* trigonal YSc4InN6 (P3m1): MACE-MPA-0 (machine-learned potential) second-order elastic constant C44 119.5 GPa, isotropic Poisson ratio (VRH) 0.211, speed of sound (longitudinal, polycrystalline) 8.187 km s⁻¹, speed of sound (shear waves, polycrystal) 4.952 km s⁻¹, Debye temperature ΘD from the average sound velocity 705.8 K